Calculated properties

We ran r²SCAN on CoRhNiAg [No. 35] (in the RuRhNiAg lattice) and found that its net spin moment is 0.85 μB per atom. We ran vdW-DF-C09 on RbIrSbO6 [P312] (+3.6% shear strain between [11-20] and [0001]) and found that its net spin moment is 0.16 μB per atom. We ran TM on Sc2CrAg [No. 123] and found that its net spin moment is 0.55 μB per atom. When Sm4SbSe3 [I4/mmm] (-3% biaxial strain in the (001) plane, other dimensions held) is calculated with HSE (remark: doubtful: the cells may be in different spin or electronic states, so their differences needn't come from the stated change), the net spin moment is 2.88 μB per atom. We ran LDA on Co4PtPd3 [R3m] and found that its net spin moment is 1.01 μB per atom. When CoPt6In [No. 123] is calculated with r²SCAN (remark: not the ground state), the net spin moment is 0.42 μB per atom. When Mn2Ge [No. 194] ((11-20)-layered antiferromagnetic order) is calculated with HSE, the net spin moment is 0.00 μB per atom. We ran LDA+U on C14H24N2NiO15P4 [C2/c] (at 1 GPa) and found that its net spin moment is 0.03 μB per atom. When Cu7Fe [No. 139] is calculated with GGA-PBEsol, the net spin moment is 0.00 μB per atom. When Co5CuAl4 [No. 123] is calculated with PBEsol+SOC, the net spin moment is 0.08 μB per atom. When Cu2MnAlO4 [No. 164] is calculated with HSE, the net spin moment is 0.50 μB per atom. We ran HSE on CaCoS2O8 [No. 12] (uniaxially strained by +0.5% along [100]) and found that its net spin moment is 0.25 μB per atom. We ran GGA-PBEsol on Fe5Co2Pt [No. 160] and found that its net spin moment is 2.14 μB per atom. We ran TASK on CoMo2Ru3 [No. 187] (in the WMo2Ru3 lattice) and found that its net spin moment is 0.40 μB per atom. When Co2PtCu4 [No. 1] is calculated with BEEF-vdW, the net spin moment is 0.50 μB per atom. When BaVI4 [P2/m] (spins 120° spiral) is calculated with HSE06+D3(BJ), the net spin moment is 0.00 μB per atom.